β-Zr2N2S, substitutional arsenic impurity at the sulfur site, 1 in 6
functional: DFT (PBEsol)
lattice parameter a: 3.593 angstrom
length of lattice vector c: 12.85 angstrom
⟨d⟩ from the doped site to its 12 NNs: 2.996 angstrom
lattice volume change on a per-atom basis: 1.072 %

SrB4S7 (Pmn21, No. 31), substitutional arsenic impurity at the sulfur site (site 4 of 4), 3.57% As
functional: DFT (PBEsol)
lattice parameter a: 13.11 angstrom
lattice parameter b: 5.468 angstrom
length of lattice vector c: 5.263 angstrom
⟨d⟩ from the doped site to its 2 NNs: 2.080 angstrom
lattice volume change on a per-atom basis: 0.586 %